DFT results

tetragonal Fe$_2$RhPt$_4$Cu (P4mm)
functional: r²SCAN
magnetic moment per atom: 1.11 μB per atom

orthorhombic SrMgIn (Pnma)
functional: r²SCAN
ħω_p (intraband, unscreened): 2.99 eV
smallest principal Drude plasma energy ħω_p: 2.44 eV
position of the lowest plasmon resonance: 10.61 eV
localised surface plasmon Q factor (−ε$_1$/ε$_2$) for 633 nm light: 0.45
solar absorptance α$_s$ (opaque): 41 %
VLT (10 nm film): 30 %

tetragonal PdAuGa$_4$ (I4$_1$/amd)
functional: r²SCAN
mean Bader basin volume V$_{Bader}$ of Pd: 20.6 Å^3
mean Bader basin volume V$_{Bader}$ of Au: 24.4 Å^3
mean Bader basin volume V$_{Bader}$ of Ga: 15.9 Å^3

orthorhombic Ti$_3$Sn (Pmmn)
functional: r²SCAN
optical dielectric constant (real part, 633 nm): 2.0
optical dielectric constant (imaginary part, 633 nm): 21